Computed values

## AlInO3 (P6_3/mmc, no. 194)
r2SCAN+rVV10 results
mean linear thermal expansion coefficient at room temperature within the full quasi-harmonic approximation (r2SCAN): 5.1 ×10⁻⁶ K⁻¹
dispersion-corrected r²SCAN fraction of the positive part of CTE(300 K) compensated by modes with γ_i < 0: 3 %
relaxation strength for thermoelastic damping at room temperature in r²SCAN with van der Waals corrections: 5.15 parts per thousand